{"formula": "O48Sc7TcW12", "sg": "P1", "xc": "DFT (r2SCAN)", "volume [Å³/atom]": 18.2}
{"formula": "AlO6SbSr2", "sg": "I4/m", "xc": "DFT (r2SCAN)", "volume [Å³/atom]": 11.7}